Calculated properties

GaN, P–Li defect pair (P$_{\mathrm{N}}$–Li$_{\mathrm{Ga}}$)
functional: HSE06
remark: Li_Ga–P_N(+2) can rearrange into a lower defect; Li_Ga–P_N can rearrange into a lower defect
metastable (2+/+) defect level above the top of the valence band: 1.72 eV
metastable (2+/+) defect level below the bottom of the conduction band: 1.48 eV

cubic O$_{3}$Y$_{2}$ (Ia$\bar{3}$), Zr–F defect pair (Zr$_{\mathrm{Y}}$–F$_{\mathrm{O}}$)
functional: HSE06
(2+/+) defect level above the top of the valence band: 4.53 eV
(2+/+) defect level below the bottom of the conduction band: 1.13 eV
(+/0) defect level above the top of the valence band: 4.72 eV
(+/0) defect level below the bottom of the conduction band: 0.94 eV
(0/−) defect level above the top of the valence band: 5.27 eV
(0/−) defect level below the bottom of the conduction band: 0.39 eV

hexagonal AlFeS$_{7}$Sm$_{3}$ (P6$_{3}$), (10$\bar{1}$0) surface plane, terminated by half a plane of Fe over 2 S
functional: r2SCAN
remark: 4f levels left out
calculated E$_{gap}$ at the surface: 0.73 eV

rhombohedral ordered Mg$_{0.5}$Zn$_{0.5}$O (R$\bar{3}$m), antisite Zn on the Mg sublattice, growth conditions most conducive to defect formation
functional: r²SCAN with HSE06 band edges
formation energy at the VBM for charge state +1: -0.28 eV
formation energy at the VBM for charge state 0: 0.30 eV